crystal; case; method; remark; result
amorphous In-Ga-Zn oxide (In:Ga:Zn = 3:2:1); "Zn atom (bonded to 4 O; 3.92 Å from the defect) at interstitial H (charge -1; as a hydroxyl; nearest metals Ga at 2.5 Å, In at 2.6 Å, Zn at 2.6 Å, Zn at 3.0 Å and In at 3.1 Å)"; HSE06 on r2SCAN geometries; "such values missed their lab check; a learned potential made the glass; it may ionize in a larger cell; metals trap two of the electrons, and in HSE06 such forms are almost never as stable as charge +1; includes a lasting rearrangement of the glass"; quadrupole coupling C_Q of ⁶⁷Zn -22.6 MHz
4H polytype SiC(112̄0), adsorbed I coverage 3.7 nm⁻² on the initially clean surface; removal of one surface atom as SiI(g), 1.07 nm² surface cell; r2SCAN+rVV10; "not checked against measurements; an upper bound"; removal energy (at the easiest site found, with any ligands taken from the surface) 8.71 eV
shorted capacitor of wurtzite Al0.67Sc0.33N (0001) on Ti-ended TiN(111) and under W(110); 8 cation planes thick, ordered alloy with zigzag chains of the rarer cation, rock-salt TiN and bcc W strained to fit the film, abrupt single-domain model, polarized away from the top interface; TASK on r2SCAN+rVV10 geometries; "the same calculation in HSE06 missed its lab check; the bottom electrode is strained by up to 5.6%"; "electron barrier (interface that the polarization points away from) 1.38 eV; electron barrier (interface that the polarization points toward) 2.17 eV; hole barrier (interface that the polarization points away from) 2.65 eV; hole barrier (interface that the polarization points toward) 1.86 eV"
rock salt-type ZnS:Ca (25% of cations); no applied stress, one SQS realization with cell contents Zn₃₆Ca₁₂S₄₈; HSE06 on r2SCAN+rVV10 geometries; not checked against measurements; "highest filled level relative to the wurtzite phase's (aligned at the anions) 0.30 eV; lowest empty level relative to the wurtzite phase's (aligned at the anions) -0.28 eV"